First-principles data

Calculations on the reaction Rh(cod)(Cp)* + O* → Rh(cyclo[CCHCHCHCH])(cod)* + OH* on Rh(100) (cod: 1,5-cyclooctadiene) with harmonic transition-state theory on RPBE//rev-vdW-DF2 (remark: an adsorbate's ring lies on the surface, and has nearly left its metal) yield a log10 of the reverse rate constant in s⁻¹ at 300 °C, per site at unit coverages of -5.4. Calculations on the Ru(C6H6)(chd)* → Ru(cyclo[CCHCHCHCHCH])(chd)* + H* step on the (0001) facet of Ru with a preadsorbed C6H6 layer of 1.3 per nm² (1.59 nm² cell, chd: 1,3-cyclohexadiene) with harmonic transition-state theory on optB88-vdW//rev-vdW-DF2 (remark: the same calculation in rev-vdW-DF2 missed its lab check on clean surfaces' barriers; an adsorbate's ring lies on the surface, and has nearly left its metal; the barrier may be too high, as the path starts above the reactants' lowest state) yield a log10 of the reverse rate constant in s⁻¹ at 300 °C, per site at unit coverages of -12.0. Calculations on the splitting of surface-bound H2O2 into 2 surface-bound OH fragments on the (110) face of molybdenum already carrying 1.8 CH2CHCHCH2 per square nanometer (simulation cell of 1.12 nm² in the surface plane) with harmonic transition-state theory on optB88-vdW//rev-vdW-DF2 (remark: the same calculation in rev-vdW-DF2 missed its lab check on clean surfaces' barriers; the layer has a lower arrangement that the search missed; a lower path, on which other bonds change too, may exist; no saddle, as the path falls straight to the products; may be too fast, as any rise to the separated fragments isn't counted; a reactant or product has no intact minimum) yield a log10 of the reverse rate constant in s⁻¹ at 300 °C, per site at unit coverages of -31.5.